Calculations on PdGa2F5 (space group No. 123) with DFT-r2SCAN yield a crystal density of 4.149 g/cc, a mean nearest-neighbour distance of 2.200 Å, an a-axis length of 5.717 Å, a lattice constant c of 4.173 Å and a Ga-site bond length averaged over the 10 nearest neighbours of 2.896 Å.

Calculations on SbAlPAs (space group No. 8) with DFT-r2SCAN yield a crystal density of 4.347 g/cc, a mean nearest-neighbour distance of 2.465 Å, an a-axis length of 15.08 Å, a lattice parameter b of 3.963 Å, a lattice constant c of 6.648 Å and a ∠(a, c) of the conventional cell of 101.6 deg.

Calculations on Al3VO7 (space group No. 160) with DFT-HSE06 yield a crystal density of 3.372 g/cc, a mean nearest-neighbour distance of 1.755 Å, an a-axis length of 7.851 Å, a lattice constant c of 6.750 Å and an Al-site bond length averaged over the 5 nearest neighbours of 1.864 Å.

Calculations on MnAu2Sn (space group Fm-3m) with DFT-r2SCAN yield a crystal density of 12.62 g/cc, a mean nearest-neighbour distance of 2.895 Å, an a-axis length of 6.685 Å and an Au-site bond length averaged over the 8 nearest neighbours of 2.895 Å.

Calculations on InNi7O12 (space group No. 204) with DFT-r2SCAN yield a crystal density of 6.577 g/cc, a mean nearest-neighbour distance of 1.897 Å, an a-axis length of 7.129 Å and an In-site bond length averaged over the 12 nearest neighbours of 2.513 Å.

With rVV10, we obtain for C4H12CdI2N4Se4 (space group No. 43) a crystal density of 3.027 g/cc, a mean nearest-neighbour distance of 1.354 Å, an a-axis length of 13.51 Å, a lattice parameter b of 30.99 Å, a lattice constant c of 8.370 Å and a mean radius of the first coordination shell around the selenium site of 1.844 Å.

Calculations on Ba6SnO8 (space group No. 225) with DFT-HSE06 yield a crystal density of 5.728 g/cc, a mean nearest-neighbour distance of 2.438 Å, an a-axis length of 10.75 Å and a Sn-site bond length averaged over the 6 nearest neighbours of 2.153 Å.

Calculations on CrV2Te4 (space group Cm) with DFT-PBEsol yield a crystal density of 7.482 g/cc, a mean nearest-neighbour distance of 2.640 Å, an a-axis length of 13.82 Å, a lattice parameter b of 3.621 Å, a lattice constant c of 6.583 Å and a ∠(a, c) of the conventional cell of 116.4 deg.

With DFT-r2SCAN, we obtain for In7N3Sb2As2 (space group No. 1) a crystal density of 6.303 g/cc, a mean nearest-neighbour distance of 2.372 Å, an a-axis length of 6.976 Å, a lattice parameter b of 6.990 Å, a lattice constant c of 7.014 Å and a mean radius of the first coordination shell around the indium site of 2.336 Å.

Calculations on V3FeN (space group No. 63) with DFT-r2SCAN yield a crystal density of 6.780 g/cc, a mean nearest-neighbour distance of 2.067 Å, an a-axis length of 2.832 Å, a lattice parameter b of 9.988 Å, a lattice constant c of 7.713 Å and a Fe-site bond length averaged over the 8 nearest neighbours of 2.450 Å.

Calculations on Na2Rb2TeSe (space group No. 74) with DFT-PBEsol yield a crystal density of 3.217 g/cc, a mean nearest-neighbour distance of 3.193 Å, an a-axis length of 7.585 Å, a lattice parameter b of 7.614 Å, a lattice constant c of 15.14 Å and a Na-site bond length averaged over the 10 nearest neighbours of 3.524 Å.

Calculations on Co3Ni5Si4 (space group P3m1) with DFT-r2SCAN yield a crystal density of 7.569 g/cc, a mean nearest-neighbour distance of 2.309 Å, an a-axis length of 3.876 Å, a lattice constant c of 9.823 Å and a Si-site bond length averaged over the 11 nearest neighbours of 2.450 Å.

Calculations on FeAlGe (space group No. 62) with DFT-r2SCAN yield a crystal density of 6.588 g/cc, a mean nearest-neighbour distance of 2.503 Å, an a-axis length of 6.270 Å, a lattice parameter b of 3.180 Å, a lattice constant c of 7.863 Å and a smallest separation between any iron atom and another atom of 2.531 Å.

Calculations on Cd2MgS2Se (space group No. 44) with DFT-r2SCAN yield a crystal density of 4.244 g/cc, a mean nearest-neighbour distance of 2.497 Å, an a-axis length of 4.178 Å, a lattice parameter b of 12.47 Å, a lattice constant c of 5.890 Å and a Mg-site bond length averaged over the 4 nearest neighbours of 2.500 Å.

Calculations on HfPtO4 (space group No. 65) (initial space group Cmmm) with HSE06+D3 yield a crystal density of 10.51 g/cc, a mean nearest-neighbour distance of 2.004 Å, an a-axis length of 6.563 Å, a lattice parameter b of 6.639 Å, a lattice constant c of 3.175 Å and a smallest separation between any platinum atom and another atom of 1.986 Å.

With DFT-HSE06, we obtain for Ba2Li2STeF2 (space group No. 99) a crystal density of 4.536 g/cc, a mean nearest-neighbour distance of 2.616 Å, an a-axis length of 4.324 Å, a lattice constant c of 9.521 Å and a Li-site bond length averaged over the 8 nearest neighbours of 2.848 Å.

With DFT-HSE06, we obtain for Hg2Mg3SSe4 (space group No. 160) a crystal density of 5.088 g/cc, a mean nearest-neighbour distance of 2.564 Å, an a-axis length of 4.241 Å, a lattice constant c of 51.66 Å and a Mg-site bond length averaged over the 4 nearest neighbours of 2.571 Å.

Calculations on CoPt2Pd5 (space group No. 139) (AFM, alternating (001) planes) with DFT-r2SCAN yield a crystal density of 13.88 g/cc and a mean nearest-neighbour distance of 2.712 Å.

With DFT-r2SCAN, we obtain for CoMo2Ni3GeSi5 (space group No. 99) a crystal density of 7.026 g/cc, a mean nearest-neighbour distance of 2.386 Å, an a-axis length of 3.159 Å, a lattice constant c of 15.15 Å and a Mo-site bond length averaged over the 12 nearest neighbours of 2.738 Å.

Calculations on L1₂-ordered Pt3Ag (uniaxial strain ∥ [110]: +1%) with DFT-r2SCAN yield a crystal density of 18.31 g/cc, a mean nearest-neighbour distance of 2.806 Å, a shortest Ag–X distance (X in the first shell) of 2.806 Å, a distance from silver to the furthest atom in its first coordination sphere of 2.837 Å and a mean transverse normal strain of -0.367 %.

With DFT-r2SCAN, we obtain for Ga7As3Bi4 (space group No. 160) a crystal density of 6.579 g/cc, a mean nearest-neighbour distance of 2.579 Å, an a-axis length of 4.286 Å, a lattice constant c of 73.72 Å and a Ga-site bond length averaged over the 4 nearest neighbours of 2.630 Å.

With DFT-r2SCAN, we obtain for Cu6MoO8 (space group No. 200) (uniaxial strain ∥ [110]: -2.4%) a crystal density of 6.229 g/cc, a mean nearest-neighbour distance of 1.948 Å, a shortest Mo–X distance (X in the first shell) of 2.125 Å, a distance from molybdenum to the furthest atom in its first coordination sphere of 2.161 Å and a mean transverse normal strain of 1.093 %.

With DFT-r2SCAN, we obtain for V3PbC (space group Cmcm) a crystal density of 8.617 g/cc, a mean nearest-neighbour distance of 2.179 Å, an a-axis length of 3.140 Å, a lattice parameter b of 11.60 Å, a lattice constant c of 7.876 Å and a Pb-site bond length averaged over the 8 nearest neighbours of 2.874 Å.

With DFT-r2SCAN, we obtain for Y3CoO (space group P4/mbm) a crystal density of 5.780 g/cc, a mean nearest-neighbour distance of 2.457 Å, an a-axis length of 6.487 Å, a lattice constant c of 4.665 Å and a Co-site bond length averaged over the 8 nearest neighbours of 3.043 Å.

Calculations on GeSi2C2 (space group No. 160) with r2SCAN+rVV10 yield a crystal density of 3.878 g/cc, a mean nearest-neighbour distance of 1.898 Å, an a-axis length of 3.084 Å, a lattice constant c of 47.66 Å and a mean radius of the first coordination shell around the germanium site of 1.955 Å.

With DFT-HSE06, we obtain for GaAlBAs2P (space group No. 1) (ordered P1 structure with 50% unlike-atom pairs) a crystal density of 4.270 g/cc, a mean nearest-neighbour distance of 2.242 Å, an a-axis length of 7.405 Å, a lattice parameter b of 7.409 Å and a lattice constant c of 8.586 Å.

Calculations on Sn6CO2 (space group No. 162) with DFT-r2SCAN yield a crystal density of 6.894 g/cc, a mean nearest-neighbour distance of 2.446 Å, an a-axis length of 6.457 Å, a lattice constant c of 5.045 Å and a Sn-site bond length averaged over the 3 nearest neighbours of 2.491 Å.

With DFT-PBEsol, we obtain for UAg2 (space group No. 63) a crystal density of 12.03 g/cc, a mean nearest-neighbour distance of 2.829 Å, an a-axis length of 4.445 Å, a lattice parameter b of 10.43 Å, a lattice constant c of 5.406 Å and a mean radius of the first coordination shell around the silver site of 2.950 Å.

With DFT-r2SCAN, we obtain for LaRuIrAsP (space group Imm2) a crystal density of 9.540 g/cc and a mean nearest-neighbour distance of 2.534 Å.

Calculations on KVHFBr2 (space group No. 47) with DFT-PBEsol yield a crystal density of 3.608 g/cc, a mean nearest-neighbour distance of 2.314 Å, an a-axis length of 3.717 Å, a lattice parameter b of 3.863 Å, a lattice constant c of 8.649 Å and a mean radius of the first coordination shell around the bromine site of 2.494 Å.

With DFT-r2SCAN, we obtain for InNi4Ga3 (space group No. 166) a crystal density of 9.023 g/cc, a mean nearest-neighbour distance of 2.466 Å, an a-axis length of 4.114 Å, a lattice constant c of 21.05 Å and an In-site bond length averaged over the 14 nearest neighbours of 2.791 Å.

With DFT-r2SCAN, we obtain for Ga3PAsSb (space group P3m1) (P3m1 order with 8% unlike pairs) a crystal density of 5.066 g/cc, a mean nearest-neighbour distance of 2.446 Å, an a-axis length of 4.070 Å and a lattice constant c of 39.93 Å.